Relaxed structures from a DFT study of the reaction O-H* + O-In(OH)2* → (O)2In(OH)* + H2O (condensation; following O-H* + InMe3 → O-InMe2* + CH4 and then O-InMe2* + H2O → O-InMe(OH)* + CH4 and then O-InMe(OH)* + H2O → O-In(OH)2* + CH4; the grafted In is bonded to one O and two OH of the surface) on hydroxylated α-Al2O3(0001), with 15.3 bridging OH per nm²

They can include metastable forms, forms that only their symmetry keeps from distorting, and reference structures, such as a clean host or a free molecule. Many lattices were held, and may come from another functional. Learned potentials proposed many of the starting structures, and made any amorphous part.

A slab (49 Al, 22 H, 1 In and 86 O atoms), relaxed in r2SCAN+rVV10 with the first 35 atoms held:
158
Lattice="12.5758 0 0 -6.2879 10.891 0 0 0 22.5" pbc="T T F"
Al 0.001 0 6
Al 8.085 1.556 6
Al 3.594 3.112 6
Al -0.897 4.668 6
Al 7.187 6.224 6
Al 2.696 7.78 6
Al -1.796 9.335 6
O 11.002 0.59 6.137
O 1.299 1.069 6.137
O 3.871 1.453 6.137
O 6.511 2.146 6.137
O 9.383 2.625 6.137
O -0.621 3.009 6.137
O 2.019 3.702 6.137
O 4.892 4.181 6.137
O 7.464 4.565 6.137
O -2.472 5.258 6.137
O 0.401 5.737 6.137
O 2.972 6.121 6.137
O 5.612 6.814 6.137
O -4.091 7.293 6.137
O -1.519 7.677 6.137
O 1.121 8.369 6.137
O 3.994 8.848 6.137
O 6.565 9.233 6.137
O -3.37 9.925 6.137
O -0.498 10.404 6.137
O 2.074 10.788 6.137
Al 5.39 1.038 7.002
Al 0.899 2.594 7.002
Al 8.984 4.149 7.002
Al 4.492 5.705 7.002
Al 0.001 7.261 7.002
Al -4.49 8.817 7.002
Al 3.594 10.373 7.002
Al 2.695 0.518 7.278
Al 10.78 2.075 7.279
Al 6.29 3.631 7.279
Al 1.796 5.187 7.276
Al -2.694 6.743 7.279
Al 5.391 8.298 7.28
Al 0.899 9.856 7.278
O 4.277 0.068 8.28
O 6.789 0.561 8.278
O 9.6 0.932 8.277
O -0.213 1.616 8.277
O 2.298 2.112 8.273
O 5.109 2.489 8.278
O 7.869 3.18 8.28
O 10.379 3.672 8.273
O 0.616 4.041 8.273
O 3.377 4.735 8.281
O 5.888 5.227 8.279
O 8.7 5.6 8.279
O -1.118 6.293 8.271
O 1.399 6.786 8.273
O 4.206 7.154 8.281
O 6.972 7.845 8.281
O -3.093 8.338 8.277
O -0.284 8.713 8.279
O 2.479 9.403 8.28
O 4.991 9.892 8.278
O -4.772 10.265 8.277
Al 3.597 3.106 9.143
Al -0.903 4.668 9.145
Al 2.692 7.781 9.148
Al 8.089 1.559 9.151
Al 7.19 6.222 9.152
Al -1.799 9.336 9.153
Al -6.283 10.883 9.151
Al 5.392 1.037 9.611
Al 0.892 2.581 9.6
Al 8.984 4.155 9.614
Al 4.49 5.708 9.607
Al -0.013 7.273 9.599
Al -4.487 8.813 9.612
Al 3.595 10.375 9.608
O -0.628 3.223 10.44
O 2.215 3.578 10.443
O 0.203 5.637 10.42
O 8.365 0.127 10.457
O 11.192 0.475 10.464
O 1.121 0.961 10.464
O 3.874 1.677 10.464
O 6.694 2.038 10.47
O 9.197 2.521 10.463
O 4.698 4.081 10.472
O 7.46 4.791 10.465
O -2.282 5.143 10.472
O 2.958 6.34 10.469
O 5.796 6.705 10.463
O 8.304 7.184 10.473
O -1.524 7.899 10.465
O 1.305 8.259 10.467
O 3.81 8.737 10.461
O 6.57 9.456 10.462
O -3.18 9.811 10.468
O -0.678 10.296 10.463
Al 1.752 5.16 11.296
Al 2.707 0.513 11.392
Al 10.783 2.07 11.386
Al 6.29 3.633 11.398
Al -2.684 6.726 11.412
Al 5.398 8.3 11.388
Al 0.911 9.866 11.382
Al -0.013 0.026 11.721
Al 8.067 1.586 11.72
Al 3.573 3.131 11.71
Al -0.884 4.652 11.721
Al 7.162 6.245 11.717
Al 2.692 7.804 11.719
Al -1.801 9.339 11.718
O 0.654 4.244 12.536
O 6.94 0.45 12.601
H 4.838 0.587 12.65
O 9.604 1.097 12.564
O -0.414 1.548 12.618
O 2.466 2.008 12.619
H 0.318 2.194 12.64
O 5.102 2.68 12.579
O 7.66 3.103 12.627
O -2.032 3.54 12.608
O 3.151 4.697 12.613
O 6.023 5.122 12.596
H 3.911 5.315 12.645
O 8.687 5.772 12.592
O -1.282 6.2 12.565
O 1.535 6.703 12.647
H 0.635 7.098 12.628
O 4.214 7.311 12.562
O 6.762 7.767 12.625
O -2.932 8.219 12.616
H 7.513 8.387 12.647
O -0.246 8.878 12.57
O 2.283 9.328 12.612
O 5.145 9.78 12.6
H 3.035 9.946 12.643
O -4.761 10.441 12.571
O -2.206 10.864 12.624
H 8.408 3.724 12.664
H 7.328 0.174 13.437
H 2.879 1.728 13.442
H -1.625 3.275 13.439
H 5.519 9.498 13.439
H 9.773 1.373 13.466
H 5.245 2.936 13.492
H 6.371 4.861 13.453
H 8.784 6.073 13.497
H -1.24 6.17 13.538
H 4.364 7.537 13.481
H -2.57 8.014 13.482
H -0.111 9.161 13.477
H -4.608 10.721 13.475
In 1.466 5.094 14.2
O -0.263 5.884 15.039
O 2.824 4.606 15.601
H -0.301 5.923 15.997
H 2.483 4.748 16.489

A slab (49 Al, 22 H, 1 In and 86 O atoms), relaxed in r2SCAN+rVV10 with the first 35 atoms held:
158
Lattice="12.5758 0 0 -6.2879 10.891 0 0 0 22.5" pbc="T T F"
Al 0.001 0 6
Al 8.085 1.556 6
Al 3.594 3.112 6
Al -0.897 4.668 6
Al 7.187 6.224 6
Al 2.696 7.78 6
Al -1.796 9.335 6
O 11.002 0.59 6.137
O 1.299 1.069 6.137
O 3.871 1.453 6.137
O 6.511 2.146 6.137
O 9.383 2.625 6.137
O -0.621 3.009 6.137
O 2.019 3.702 6.137
O 4.892 4.181 6.137
O 7.464 4.565 6.137
O -2.472 5.258 6.137
O 0.401 5.737 6.137
O 2.972 6.121 6.137
O 5.612 6.814 6.137
O -4.091 7.293 6.137
O -1.519 7.677 6.137
O 1.121 8.369 6.137
O 3.994 8.848 6.137
O 6.565 9.233 6.137
O -3.37 9.925 6.137
O -0.498 10.404 6.137
O 2.074 10.788 6.137
Al 5.39 1.038 7.002
Al 0.899 2.594 7.002
Al 8.984 4.149 7.002
Al 4.492 5.705 7.002
Al 0.001 7.261 7.002
Al -4.49 8.817 7.002
Al 3.594 10.373 7.002
Al 2.695 0.518 7.278
Al 10.78 2.075 7.279
Al 6.29 3.631 7.279
Al 1.796 5.187 7.277
Al -2.694 6.743 7.278
Al 5.391 8.298 7.281
Al 0.899 9.856 7.278
O 4.277 0.068 8.28
O 6.789 0.561 8.277
O 9.601 0.932 8.277
O -0.213 1.617 8.277
O 2.298 2.112 8.273
O 5.109 2.489 8.279
O 7.869 3.179 8.279
O 10.379 3.671 8.273
O 0.616 4.041 8.274
O 3.377 4.735 8.282
O 5.888 5.227 8.28
O 8.7 5.6 8.278
O -1.118 6.293 8.271
O 1.399 6.785 8.273
O 4.206 7.153 8.282
O 6.971 7.844 8.281
O -3.094 8.338 8.277
O -0.284 8.713 8.278
O 2.479 9.403 8.28
O 4.991 9.892 8.278
O -4.772 10.265 8.277
Al 3.596 3.105 9.145
Al -0.902 4.668 9.146
Al 2.691 7.782 9.148
Al 8.089 1.558 9.15
Al 7.19 6.222 9.152
Al -1.799 9.336 9.152
Al -6.283 10.884 9.152
Al 5.392 1.037 9.609
Al 0.892 2.583 9.602
Al 8.985 4.154 9.612
Al 4.488 5.708 9.607
Al -0.013 7.272 9.598
Al -4.488 8.813 9.612
Al 3.596 10.375 9.608
O -0.627 3.223 10.442
O 2.215 3.578 10.449
O 0.203 5.637 10.421
O 8.365 0.127 10.457
O 11.192 0.475 10.464
O 1.121 0.961 10.463
O 3.875 1.678 10.463
O 6.697 2.037 10.465
O 9.198 2.521 10.463
O 4.699 4.081 10.474
O 7.462 4.791 10.463
O -2.283 5.144 10.468
O 2.957 6.339 10.473
O 5.794 6.703 10.467
O 8.302 7.184 10.472
O -1.524 7.9 10.463
O 1.305 8.26 10.464
O 3.81 8.737 10.462
O 6.569 9.456 10.462
O -3.18 9.811 10.466
O -0.678 10.297 10.463
Al 1.751 5.159 11.308
Al 2.707 0.513 11.389
Al 10.784 2.071 11.389
Al 6.293 3.634 11.387
Al -2.685 6.726 11.41
Al 5.397 8.3 11.391
Al 0.911 9.866 11.38
Al -0.013 0.026 11.721
Al 8.069 1.584 11.719
Al 3.575 3.134 11.715
Al -0.887 4.654 11.721
Al 7.162 6.247 11.718
Al 2.691 7.805 11.717
Al -1.803 9.337 11.717
O 0.65 4.249 12.545
O 6.941 0.45 12.603
H 4.843 0.582 12.64
O 9.605 1.096 12.564
O -0.415 1.548 12.618
O 2.471 2.006 12.623
H 0.314 2.196 12.648
O 5.112 2.671 12.565
O 7.661 3.102 12.626
O -2.037 3.543 12.605
O 3.155 4.696 12.621
O 6.034 5.115 12.607
H 3.903 5.328 12.634
O 8.687 5.772 12.591
O -1.286 6.203 12.559
O 1.521 6.712 12.639
H 0.623 7.113 12.601
O 4.21 7.311 12.568
O 6.761 7.767 12.625
O -2.935 8.22 12.614
H 7.512 8.387 12.648
O -0.247 8.879 12.568
O 2.283 9.329 12.61
O 5.144 9.78 12.6
H 3.035 9.948 12.641
O -4.76 10.443 12.569
O -2.205 10.865 12.622
H 8.415 3.718 12.661
H 7.336 0.168 13.433
H 2.891 1.7 13.433
H -1.646 3.293 13.448
H 6.435 4.832 13.433
H 5.512 9.504 13.444
H 9.778 1.364 13.468
H 5.318 2.871 13.478
H 8.79 6.068 13.496
H -1.267 6.166 13.536
H 4.348 7.553 13.485
H -2.579 8.015 13.482
H -0.113 9.158 13.476
H -4.611 10.716 13.476
In 1.387 5.146 14.221
O -0.39 5.826 15.029
H 3.528 4.649 15.365
O 2.675 4.901 15.734
H -0.375 5.944 15.982

A slab (49 Al, 22 H, 1 In and 86 O atoms), relaxed in r2SCAN+rVV10 with the first 35 atoms held:
158
Lattice="12.5758 0 0 -6.2879 10.891 0 0 0 22.5" pbc="T T F"
Al 0.001 0 6
Al 8.085 1.556 6
Al 3.594 3.112 6
Al -0.897 4.668 6
Al 7.187 6.224 6
Al 2.696 7.78 6
Al -1.796 9.335 6
O 11.002 0.59 6.137
O 1.299 1.069 6.137
O 3.871 1.453 6.137
O 6.511 2.146 6.137
O 9.383 2.625 6.137
O -0.621 3.009 6.137
O 2.019 3.702 6.137
O 4.892 4.181 6.137
O 7.464 4.565 6.137
O -2.472 5.258 6.137
O 0.401 5.737 6.137
O 2.972 6.121 6.137
O 5.612 6.814 6.137
O -4.091 7.293 6.137
O -1.519 7.677 6.137
O 1.121 8.369 6.137
O 3.994 8.848 6.137
O 6.565 9.233 6.137
O -3.37 9.925 6.137
O -0.498 10.404 6.137
O 2.074 10.788 6.137
Al 5.39 1.038 7.002
Al 0.899 2.594 7.002
Al 8.984 4.149 7.002
Al 4.492 5.705 7.002
Al 0.001 7.261 7.002
Al -4.49 8.817 7.002
Al 3.594 10.373 7.002
Al 2.694 0.519 7.279
Al 10.781 2.075 7.28
Al 6.29 3.631 7.278
Al 1.796 5.186 7.278
Al -2.694 6.741 7.278
Al 5.392 8.299 7.279
Al 0.899 9.856 7.277
O 4.279 0.065 8.28
O 6.788 0.556 8.279
O 9.599 0.931 8.276
O -0.214 1.623 8.277
O 2.297 2.115 8.272
O 5.109 2.487 8.278
O 7.867 3.176 8.279
O 10.378 3.67 8.275
O 0.614 4.049 8.278
O 3.38 4.736 8.277
O 5.888 5.226 8.277
O 8.699 5.598 8.277
O -1.117 6.292 8.277
O 1.398 6.785 8.277
O 4.207 7.154 8.278
O 6.97 7.846 8.278
O -3.093 8.337 8.277
O -0.285 8.712 8.281
O 2.48 9.401 8.28
O 4.993 9.895 8.278
O -4.772 10.266 8.275
Al 8.087 1.555 9.149
Al 3.595 3.108 9.14
Al 7.188 6.222 9.15
Al 2.697 7.78 9.146
Al -1.803 9.336 9.15
Al 0.009 0.003 9.154
Al -0.907 4.665 9.159
Al 5.388 1.032 9.612
Al 0.897 2.592 9.611
Al 8.978 4.148 9.612
Al 4.493 5.702 9.604
Al -0.011 7.273 9.595
Al -4.492 8.82 9.608
Al 3.602 10.376 9.606
O 2.217 3.605 10.441
O 8.368 0.119 10.456
O 11.19 0.482 10.463
O 1.116 0.962 10.458
O 3.866 1.67 10.456
O 6.696 2.025 10.467
O 9.195 2.517 10.463
O -0.619 3.239 10.454
O 4.704 4.073 10.469
O 7.453 4.784 10.46
O -2.287 5.137 10.468
O 0.195 5.657 10.452
O 2.97 6.337 10.466
O 5.795 6.702 10.462
O 8.288 7.18 10.454
O -1.524 7.894 10.472
O 1.309 8.252 10.472
O 3.819 8.738 10.458
O 6.572 9.462 10.462
O -3.183 9.815 10.462
O -0.674 10.285 10.472
Al 1.751 5.184 11.322
Al 2.698 0.517 11.424
Al 10.784 2.084 11.385
Al 6.293 3.622 11.396
Al -2.725 6.718 11.376
Al 5.416 8.308 11.388
Al 0.922 9.85 11.369
Al -0.016 0.035 11.723
Al 8.066 1.572 11.718
Al 3.583 3.106 11.695
Al 7.146 6.238 11.721
Al 2.734 7.796 11.712
Al -1.819 9.342 11.708
Al -0.886 4.689 11.755
O 6.946 0.414 12.604
O 9.606 1.101 12.564
O -0.42 1.56 12.613
O 2.444 2.019 12.559
H 0.326 2.189 12.632
O 5.114 2.65 12.552
O 7.659 3.088 12.625
O -2.032 3.557 12.614
O 0.65 4.298 12.576
O 3.207 4.679 12.62
O 6.019 5.105 12.604
H 3.966 5.301 12.64
O 8.676 5.748 12.553
O -1.401 6.196 12.645
O 4.256 7.313 12.557
O 6.775 7.77 12.617
O -2.971 8.223 12.571
H 7.539 8.373 12.639
O -0.27 8.811 12.605
O 2.283 9.309 12.611
O 5.144 9.784 12.598
O -4.773 10.455 12.588
O -2.208 10.845 12.626
H 4.801 0.605 12.676
H 8.412 3.706 12.651
O 1.641 6.681 12.662
H -0.822 6.961 12.736
H 0.83 7.204 12.745
H 3.029 9.936 12.655
H 7.363 0.156 13.431
H -1.622 3.262 13.433
H 6.392 4.826 13.445
H 5.526 9.509 13.437
H 9.776 1.365 13.47
H 2.517 2.002 13.533
H 5.23 2.829 13.486
H 8.888 5.95 13.464
H 4.384 7.548 13.477
H -2.717 7.999 13.469
H -0.171 9.223 13.468
H -4.609 10.765 13.482
In 1.714 4.75 14.255
O 2.309 2.952 15.041
H 1.54 6.955 15.39
O 1.635 6.071 15.759
H 2.341 2.936 16.002

A slab (49 Al, 22 H, 1 In and 86 O atoms), relaxed in r2SCAN+rVV10 with the first 35 atoms held:
158
Lattice="12.5758 0 0 -6.2879 10.891 0 0 0 22.5" pbc="T T F"
Al 0.001 0 6
Al 8.085 1.556 6
Al 3.594 3.112 6
Al -0.897 4.668 6
Al 7.187 6.224 6
Al 2.696 7.78 6
Al -1.796 9.335 6
O 11.002 0.59 6.137
O 1.299 1.069 6.137
O 3.871 1.453 6.137
O 6.511 2.146 6.137
O 9.383 2.625 6.137
O -0.621 3.009 6.137
O 2.019 3.702 6.137
O 4.892 4.181 6.137
O 7.464 4.565 6.137
O -2.472 5.258 6.137
O 0.401 5.737 6.137
O 2.972 6.121 6.137
O 5.612 6.814 6.137
O -4.091 7.293 6.137
O -1.519 7.677 6.137
O 1.121 8.369 6.137
O 3.994 8.848 6.137
O 6.565 9.233 6.137
O -3.37 9.925 6.137
O -0.498 10.404 6.137
O 2.074 10.788 6.137
Al 5.39 1.038 7.002
Al 0.899 2.594 7.002
Al 8.984 4.149 7.002
Al 4.492 5.705 7.002
Al 0.001 7.261 7.002
Al -4.49 8.817 7.002
Al 3.594 10.373 7.002
Al 2.695 0.518 7.278
Al 10.78 2.075 7.279
Al 6.29 3.631 7.279
Al 1.796 5.187 7.276
Al -2.694 6.743 7.279
Al 5.391 8.298 7.28
Al 0.899 9.856 7.278
O 4.277 0.068 8.28
O 6.789 0.561 8.278
O 9.6 0.932 8.277
O -0.213 1.616 8.276
O 2.298 2.111 8.272
O 5.109 2.489 8.278
O 7.869 3.179 8.28
O 10.379 3.672 8.273
O 0.616 4.042 8.273
O 3.377 4.735 8.281
O 5.888 5.227 8.279
O 8.7 5.6 8.279
O -1.118 6.293 8.271
O 1.399 6.786 8.273
O 4.206 7.154 8.281
O 6.972 7.845 8.281
O -3.093 8.338 8.278
O -0.284 8.713 8.279
O 2.479 9.403 8.28
O 4.991 9.892 8.278
O -4.772 10.265 8.278
Al 3.597 3.106 9.143
Al -0.903 4.668 9.145
Al 2.692 7.781 9.148
Al 8.089 1.559 9.151
Al 7.19 6.222 9.153
Al -1.799 9.336 9.152
Al -6.283 10.883 9.151
Al 5.393 1.037 9.61
Al 0.892 2.581 9.6
Al 8.984 4.155 9.614
Al 4.49 5.708 9.607
Al -0.013 7.273 9.599
Al -4.487 8.813 9.612
Al 3.595 10.375 9.608
O -0.628 3.223 10.44
O 2.215 3.577 10.443
O 0.203 5.637 10.42
O 8.365 0.127 10.458
O 11.191 0.475 10.464
O 1.121 0.961 10.463
O 3.875 1.676 10.464
O 6.694 2.038 10.47
O 9.197 2.522 10.463
O 4.698 4.08 10.472
O 7.46 4.791 10.465
O -2.282 5.144 10.471
O 2.957 6.34 10.469
O 5.796 6.705 10.463
O 8.304 7.185 10.473
O -1.523 7.899 10.465
O 1.305 8.258 10.468
O 3.809 8.737 10.462
O 6.569 9.456 10.462
O -3.18 9.81 10.468
O -0.678 10.296 10.463
Al 1.752 5.159 11.296
Al 2.707 0.512 11.391
Al 10.783 2.07 11.387
Al 6.29 3.634 11.398
Al -2.684 6.726 11.412
Al 5.397 8.3 11.389
Al 0.911 9.866 11.382
Al -0.013 0.026 11.72
Al 8.067 1.587 11.72
Al 3.573 3.131 11.709
Al -0.884 4.653 11.721
Al 7.162 6.246 11.717
Al 2.691 7.804 11.72
Al -1.801 9.339 11.718
O 0.655 4.243 12.535
O 6.94 0.45 12.602
H 4.839 0.586 12.649
O 9.604 1.098 12.565
O -0.414 1.548 12.617
O 2.467 2.007 12.62
H 0.317 2.195 12.641
O 5.102 2.68 12.579
O 7.659 3.103 12.627
O -2.032 3.542 12.607
O 3.151 4.696 12.611
O 6.023 5.122 12.597
H 3.91 5.314 12.645
O 8.688 5.772 12.592
O -1.28 6.2 12.565
O 1.534 6.703 12.649
H 0.633 7.096 12.628
O 4.213 7.31 12.562
O 6.761 7.767 12.625
O -2.932 8.219 12.616
H 7.511 8.388 12.648
O -0.247 8.879 12.572
O 2.283 9.329 12.613
O 5.144 9.78 12.599
H 3.036 9.946 12.643
O -4.761 10.441 12.571
O -2.205 10.865 12.624
H 8.408 3.725 12.664
H 7.332 0.175 13.436
H 2.886 1.722 13.439
H -1.63 3.283 13.443
H 5.514 9.499 13.44
H 9.773 1.376 13.466
H 5.246 2.937 13.491
H 6.37 4.861 13.454
H 8.784 6.072 13.497
H -1.245 6.162 13.539
H 4.365 7.527 13.483
H -2.572 8.014 13.482
H -0.114 9.173 13.475
H -4.61 10.724 13.474
In 1.464 5.091 14.2
O -0.292 5.817 15.042
O 2.844 4.662 15.597
H -0.295 5.945 15.994
H 2.498 4.787 16.486

A slab (49 Al, 22 H, 1 In and 86 O atoms), relaxed in r2SCAN+rVV10 with the first 35 atoms held:
158
Lattice="12.5758 0 0 -6.2879 10.891 0 0 0 22.5" pbc="T T F"
Al 0.001 0 6
Al 8.085 1.556 6
Al 3.594 3.112 6
Al -0.897 4.668 6
Al 7.187 6.224 6
Al 2.696 7.78 6
Al -1.796 9.335 6
O 11.002 0.59 6.137
O 1.299 1.069 6.137
O 3.871 1.453 6.137
O 6.511 2.146 6.137
O 9.383 2.625 6.137
O -0.621 3.009 6.137
O 2.019 3.702 6.137
O 4.892 4.181 6.137
O 7.464 4.565 6.137
O -2.472 5.258 6.137
O 0.401 5.737 6.137
O 2.972 6.121 6.137
O 5.612 6.814 6.137
O -4.091 7.293 6.137
O -1.519 7.677 6.137
O 1.121 8.369 6.137
O 3.994 8.848 6.137
O 6.565 9.233 6.137
O -3.37 9.925 6.137
O -0.498 10.404 6.137
O 2.074 10.788 6.137
Al 5.39 1.038 7.002
Al 0.899 2.594 7.002
Al 8.984 4.149 7.002
Al 4.492 5.705 7.002
Al 0.001 7.261 7.002
Al -4.49 8.817 7.002
Al 3.594 10.373 7.002
Al 2.695 0.518 7.278
Al 10.78 2.075 7.279
Al 6.291 3.632 7.278
Al 1.795 5.189 7.278
Al -2.694 6.742 7.279
Al 5.39 8.299 7.281
Al 0.899 9.853 7.278
O 4.275 0.068 8.28
O 6.788 0.559 8.275
O 9.6 0.93 8.276
O -0.212 1.62 8.277
O 2.297 2.116 8.277
O 5.107 2.488 8.278
O 7.868 3.178 8.277
O 10.379 3.67 8.273
O 0.618 4.043 8.281
O 3.378 4.735 8.279
O 5.889 5.227 8.278
O 8.699 5.6 8.276
O -1.116 6.291 8.275
O 1.399 6.781 8.275
O 4.207 7.153 8.282
O 6.969 7.847 8.281
O -3.095 8.34 8.276
O -0.284 8.712 8.274
O 2.482 9.401 8.278
O 4.992 9.892 8.278
O -4.775 10.269 8.28
Al 8.089 1.554 9.148
Al 3.594 3.114 9.131
Al -1.796 9.333 9.15
Al 0 -0.001 9.15
Al -0.904 4.667 9.157
Al 7.19 6.223 9.152
Al 2.692 7.779 9.155
Al 5.396 1.033 9.603
Al 0.896 2.602 9.609
Al 8.986 4.151 9.606
Al 4.49 5.711 9.61
Al -0.006 7.266 9.604
Al -4.495 8.815 9.608
Al 3.591 10.367 9.609
O -0.632 3.224 10.446
O 0.199 5.629 10.443
O 1.31 8.26 10.449
O 8.36 0.118 10.457
O 11.189 0.474 10.461
O 1.118 0.978 10.472
O 3.868 1.674 10.458
O 6.699 2.033 10.459
O 9.192 2.515 10.456
O 2.225 3.591 10.475
O 4.718 4.076 10.465
O 7.467 4.792 10.458
O -2.286 5.138 10.464
O 2.967 6.328 10.472
O 5.799 6.702 10.47
O 8.299 7.186 10.462
O -1.525 7.905 10.455
O 3.81 8.736 10.468
O 6.57 9.463 10.468
O -3.19 9.814 10.464
O -0.686 10.297 10.46
Al 2.694 0.512 11.374
Al 10.77 2.073 11.372
Al 6.318 3.634 11.382
Al 1.746 5.194 11.37
Al -2.685 6.733 11.383
Al 5.394 8.298 11.394
Al 0.901 9.844 11.382
Al 12.553 0.027 11.722
Al 8.063 1.566 11.716
Al 3.631 3.113 11.671
Al -0.897 4.674 11.746
Al 7.17 6.248 11.722
Al 2.673 7.786 11.73
Al -1.821 9.353 11.719
O 5.149 2.647 12.541
O 4.066 0.003 12.606
O 6.936 0.439 12.601
H 4.839 0.594 12.624
O 9.605 1.09 12.554
O -0.434 1.556 12.613
H 0.277 2.218 12.561
O 7.677 3.094 12.619
O 10.52 3.55 12.598
H 8.442 3.698 12.642
O 0.635 4.211 12.558
O 6.048 5.108 12.609
O 8.709 5.768 12.562
O -1.327 6.209 12.61
O 1.544 6.662 12.558
H -0.563 6.811 12.644
O 4.221 7.309 12.571
O 6.77 7.77 12.626
O -2.949 8.225 12.6
O -0.279 8.882 12.557
O 2.27 9.314 12.623
O 5.149 9.78 12.613
H 3.021 9.932 12.648
O -4.762 10.489 12.581
O 2.505 2.064 12.686
O 3.217 4.622 12.661
H 3.919 5.304 12.739
H 7.535 8.372 12.653
H 7.319 0.146 13.432
H 2.953 1.657 13.443
H -1.681 3.275 13.439
H 6.451 4.817 13.432
H -2.564 7.944 13.435
H 5.547 9.492 13.439
H 9.777 1.343 13.462
H 5.331 2.82 13.465
H 8.894 6.008 13.47
H 1.584 6.537 13.525
H 4.349 7.575 13.483
H -0.099 9.092 13.474
H -4.616 10.773 13.486
In 1.778 3.957 14.193
O 1.538 5.752 15.157
O 2.395 2.454 15.388
H 2.056 5.873 15.958
H 2.336 2.67 16.323

A slab (49 Al, 22 H, 1 In and 86 O atoms), relaxed in r2SCAN+rVV10 with the first 35 atoms held:
158
Lattice="12.5758 0 0 -6.2879 10.891 0 0 0 22.5" pbc="T T F"
Al 0.001 0 6
Al 8.085 1.556 6
Al 3.594 3.112 6
Al -0.897 4.668 6
Al 7.187 6.224 6
Al 2.696 7.78 6
Al -1.796 9.335 6
O 11.002 0.59 6.137
O 1.299 1.069 6.137
O 3.871 1.453 6.137
O 6.511 2.146 6.137
O 9.383 2.625 6.137
O -0.621 3.009 6.137
O 2.019 3.702 6.137
O 4.892 4.181 6.137
O 7.464 4.565 6.137
O -2.472 5.258 6.137
O 0.401 5.737 6.137
O 2.972 6.121 6.137
O 5.612 6.814 6.137
O -4.091 7.293 6.137
O -1.519 7.677 6.137
O 1.121 8.369 6.137
O 3.994 8.848 6.137
O 6.565 9.233 6.137
O -3.37 9.925 6.137
O -0.498 10.404 6.137
O 2.074 10.788 6.137
Al 5.39 1.038 7.002
Al 0.899 2.594 7.002
Al 8.984 4.149 7.002
Al 4.492 5.705 7.002
Al 0.001 7.261 7.002
Al -4.49 8.817 7.002
Al 3.594 10.373 7.002
Al 2.694 0.519 7.279
Al 10.78 2.074 7.28
Al 6.29 3.631 7.279
Al 1.796 5.187 7.278
Al -2.694 6.742 7.277
Al 5.39 8.298 7.28
Al 0.9 9.854 7.278
O 4.276 0.069 8.279
O 6.788 0.558 8.278
O 9.599 0.93 8.278
O -0.214 1.62 8.278
O 2.297 2.115 8.278
O 5.109 2.489 8.28
O 7.868 3.177 8.28
O 10.378 3.669 8.274
O 0.616 4.043 8.277
O 3.38 4.732 8.278
O 5.889 5.224 8.279
O 8.699 5.599 8.276
O -1.12 6.293 8.271
O 1.399 6.786 8.276
O 4.21 7.155 8.278
O 6.971 7.845 8.279
O -3.094 8.339 8.276
O -0.285 8.714 8.276
O 2.48 9.401 8.281
O 4.991 9.892 8.279
O -4.774 10.267 8.277
Al 3.596 3.11 9.145
Al -1.798 9.336 9.145
Al 8.089 1.553 9.151
Al -0.906 4.668 9.151
Al 7.19 6.221 9.151
Al 2.698 7.781 9.158
Al -6.287 10.889 9.151
Al 5.392 1.036 9.608
Al 0.894 2.594 9.609
Al 8.982 4.148 9.61
Al 4.496 5.705 9.604
Al -0.007 7.272 9.596
Al -4.495 8.816 9.607
Al 3.593 10.367 9.612
O 0.188 5.633 10.418
O 2.975 6.33 10.45
O 8.363 0.116 10.466
O 11.188 0.475 10.466
O 1.116 0.965 10.462
O 3.868 1.676 10.458
O 6.698 2.03 10.467
O 9.197 2.516 10.463
O -0.625 3.227 10.452
O 2.214 3.597 10.467
O 4.703 4.078 10.478
O 7.461 4.787 10.461
O -2.288 5.136 10.468
O 5.801 6.7 10.463
O 8.3 7.184 10.461
O -1.519 7.902 10.462
O 1.3 8.259 10.466
O 3.801 8.735 10.471
O 6.565 9.458 10.46
O -3.186 9.813 10.46
O -0.681 10.298 10.465
Al 1.74 5.205 11.309
Al 2.694 0.515 11.385
Al 10.783 2.075 11.387
Al 6.299 3.626 11.388
Al -2.691 6.727 11.381
Al 5.392 8.298 11.382
Al 0.907 9.845 11.386
Al 12.555 0.027 11.722
Al 8.07 1.573 11.718
Al 3.581 3.117 11.71
Al -0.888 4.669 11.74
Al 7.168 6.243 11.719
Al 2.665 7.754 11.746
Al -1.823 9.347 11.704
O 6.958 0.434 12.62
H 4.817 0.608 12.633
O 9.608 1.098 12.567
O -0.418 1.551 12.62
O 2.461 2.004 12.614
O 5.124 2.643 12.557
O 7.667 3.095 12.624
O -2.035 3.551 12.617
O 0.638 4.241 12.583
O 6.043 5.107 12.609
O 8.708 5.764 12.565
O -1.312 6.216 12.609
O 1.566 6.631 12.578
H -0.558 6.831 12.579
O 4.238 7.307 12.56
O 6.769 7.766 12.622
O -2.941 8.216 12.601
H 7.527 8.377 12.645
O -0.289 8.909 12.615
O 2.274 9.295 12.646
O 5.145 9.777 12.608
O -4.766 10.44 12.565
O -2.216 10.872 12.618
H 0.312 2.198 12.653
H 8.423 3.709 12.651
O 3.23 4.637 12.693
H 3.98 5.269 12.673
H 3.04 9.897 12.659
H 7.4 0.151 13.426
H 2.852 1.711 13.442
H -1.606 3.267 13.43
H 6.441 4.822 13.436
H -2.534 7.934 13.425
H -0.273 9.388 13.448
H 5.551 9.488 13.43
H 9.778 1.382 13.466
H 5.29 2.88 13.47
H 8.876 6.026 13.47
H 4.414 7.556 13.467
H -4.603 10.703 13.471
H 0.867 7.662 14.045
In 1.585 5.231 14.095
O 0.77 7.386 14.989
H 1.463 7.869 15.456
O 2.122 4.619 15.91
H 1.594 5.059 16.583
